According to LAK on r2SCAN geometries, an O atom (bonded to 2 Ga and 1 Zn; 2.90 Å from the defect) at an O vacancy holding two H (charge +2; as one H on metal and a hydroxyl; the missing O was bonded to 2 Ga and 1 Zn; nearest metals Ga at 1.7 Å, Zn at 2.0 Å, Ga at 2.5 Å, Zn at 2.9 Å and Ga at 3.1 Å) in amorphous Ga-Zn oxide (Ga:Zn = 2:1) (remark: such values missed their lab check; a learned potential made the glass; includes a lasting rearrangement of the glass) has a C_Q(¹⁷O) of 5.46 MHz.